| Crystal | Space group | System | Functional | Result |
|---|---|---|---|---|
| TiPBr | - | two-dimensional crystal, +1.5% uniaxial strain in its plane, at right angles to a shortest lattice vector | optB88-vdW | electron work function 5.5 eV |
| CdMnTe2 | Cm, no. 8 | - | PBE+U | direction-averaged hole mass mh (harmonic mean) 0.280 m0; max. atomic spin moment ms 4.571 μB |
| SnGeSe4 | I-4, no. 82 | +1.5% biaxial strain in the (001) plane, other dimensions held | DFT-PBE | mean distance to the closest neighbouring atom 2.430 Å; shortest bond length from Sn to its first coordination sphere 2.591 Å; longest center-to-vertex distance in the Sn coordination polyhedron 2.591 Å |
| FeNiS4 | P2/m | +0.5% uniaxial strain along [100] | MACE-MPA-0 (machine-learned potential) | mean atomic volume 14 A^3/atom |